r²SCAN gives MgGa₄Al (C2/m) a Ga 4s PDOS at E_F (states/eV/Ga atom) of 0.080, a Ga 4p PDOS at E_F (states/eV/Ga atom) of 0.32 and an Al 3p PDOS at E_F (states/eV/Al atom) of 0.22.
r²SCAN predicts that SrAg₂F₈ (I422) has a density of states effective mass for electrons of 7.8 m_0, an effective density of states in the conduction band at 300 K of 5.5e+20 cm^-3, an energy difference between the first and second conduction bands of 0.07 eV, a hole eff. mass of 3.9 m_0, a valence band DOS mass of 4.0 m_0 and a VB effective density of states at 300 K of 2e+20 cm^-3.
r²SCAN gives Ta₂Ru₃ (I4/mmm) a Bader partial charge averaged over Ta sites of 1.37 e and a Bader partial charge averaged over Ru sites of -0.91 e.
r²SCAN gives SrYSn6 (P4/mmm) a shear modulus μ of 24.8 GPa, an E-modulus of 64.5 GPa, a Poisson's ratio (μ) of 0.30, a mass density of 6.82 g/cm3, a modulus of hydrostatic compression of 53.6 GPa and a Ranganathan–Ostoja-Starzewski anisotropy index of 0.45.